DFT results

At the r²SCAN level, tetragonal CuCdGe₂As₄ (I4̄) ((001) in-plane biaxial strain of -2.4%) shows an E_strained − E_unstrained of 6.368 meV/atom and an average in-plane stress (tensile positive) of -1.940 GPa.

At the r²SCAN level, orthorhombic SrLaCuS₃ (strontium lanthanum copper sulfide) (Cmcm) (+0.8% uniaxial strain parallel to [010]) shows an E_strained − E_unstrained of 0.197 meV/atom and a uniaxial stress σ (positive in tension) of 0.392 GPa.

According to GGA-PBEsol, rhombohedral In₃Ga₃PAs₅ (R3) (+1% uniaxial strain parallel to [0001]) has an E_strained − E_unstrained of 0.885 meV/atom and a uniaxial stress σ (positive in tension) of 1.191 GPa.

At the PET-MAD-S 1.6 (machine-learned potential) level, monoclinic intermetallic Mo₁₆AgAu (C2/m) (-0.8% uniaxial strain parallel to [100]) shows an E_strained − E_unstrained of 0.699 meV/atom and a uniaxial stress σ (positive in tension) of -1.690 GPa.

According to MACE-MPA-0 (machine-learned potential), IrNi5 (P-62m) (+1.5% biaxial strain in the (0001) plane, other dimensions held) has an E_strained − E_unstrained of 8.434 meV/atom and an average in-plane stress (tensile positive) of 7.431 GPa.

At the PET-MAD-S 1.6 (machine-learned potential) level, ilmenite-type cadmium metastannate (+2.4% uniaxial deformation along [11̄00], cell otherwise fixed) shows an E_strained − E_unstrained of 6.262 meV/atom and a uniaxial stress σ (positive in tension) of 6.279 GPa.

At the PET-MAD-S 1.6 (machine-learned potential) level, γ-tellurium(IV) oxide (+2% uniaxial deformation along [001], cell otherwise fixed) shows an E_strained − E_unstrained of 1.035 meV/atom and a uniaxial stress σ (positive in tension) of 0.992 GPa.

At the SevenNet-0 (machine-learned potential) level, rhombohedral lanthanum iron oxide (+2% uniaxial deformation along [112̄0], cell otherwise fixed) (remark: doubtful: the cells may differ in a second way, such as a distortion that only some of them made, so their differences needn't come from the stated change) shows an E_strained − E_unstrained of 3.858 meV/atom.

According to SevenNet-0 (machine-learned potential), NiAs-type ScTe (P63/mmc) (+0.75% shear strain between [1-100] and [11-20]) has an E_strained − E_unstrained of 0.066 meV/atom and a shear component of the stress tensor of 0.109 GPa.

According to PET-MAD-S 1.6 (machine-learned potential), orthorhombic Na₂FeC₅N₆H₄O₃ (Pnnm) ((001) in-plane biaxial strain of -1%) has an E_strained − E_unstrained of 0.300 meV/atom and an average in-plane stress (tensile positive) of -0.378 GPa.

According to PET-OMat-S (machine-learned potential), monoclinic intermetallic Ti₄CoAl₃ (Cm) ((001) in-plane biaxial strain of -1%) has an E_strained − E_unstrained of 1.409 meV/atom and an average in-plane stress (tensile positive) of -1.393 GPa.

According to PET-OMAD-S (machine-learned potential), tetragonal intermetallic TiAu₄ (I4/m) (+1% uniaxial strain parallel to [100]) has an E_strained − E_unstrained of 0.430 meV/atom and a uniaxial stress σ (positive in tension) of 0.875 GPa.

At the GGA-PBEsol level, orthorhombic K₄Au₂PBi (Amm2) (-2% uniaxial strain parallel to [100]) shows an E_strained − E_unstrained of 0.425 meV/atom and a uniaxial stress σ (positive in tension) of -0.201 GPa.

At the GGA-PBEsol level, tetragonal intermetallic Sr₂Pd₃CuBi₄ (P4̄m2) (-1.6% uniaxial strain parallel to [100]) (remark: doubtful) shows an E_strained − E_unstrained of 0.174 meV/atom.

According to BEEF-vdW, monoclinic PdPtCu₂O₄ (palladium platinum copper oxide) (P2/m) (-3% uniaxial strain parallel to [001]) (remark: doubtful) has an E_strained − E_unstrained of 8.132 meV/atom.

At the rev-vdW-DF2 level, trigonal In₄Ga₂Se₅S (P3m1) (+2.4% uniaxial strain parallel to [11̄00]) shows an E_strained − E_unstrained of 2.860 meV/atom and a uniaxial stress σ (positive in tension) of 1.398 GPa.